Calculated properties

monoclinic W4Te3SSe4 [#6] by PET-OMAD-S (machine-learned potential) (remark: doubtful: it includes the strain energy of another functional's geometry) -> energy of mixing ΔE_mix (reference states: WSSe and WTeSe, both in space group Pm) -3.172 meV/atom